(101) surface of α-cristobalite SiO$_{2}$ with 4.9 Q³ silanols per nm², reaction O-Ti(OMe)3* + H2O → O-Ti(OH)(OMe)2* + MeOH (co-reactant's ligand exchange; following O-H* + Ti(OMe)4 → O-Ti(OMe)3* + MeOH; the grafted Ti is bonded to one O and one OH of the surface), 1.63 nm² surface cell / HSE06-D3(BJ)//r2SCAN+rVV10 / post-reaction slab LUMO (vs. vacuum, any volatile product removed) -1.72 eV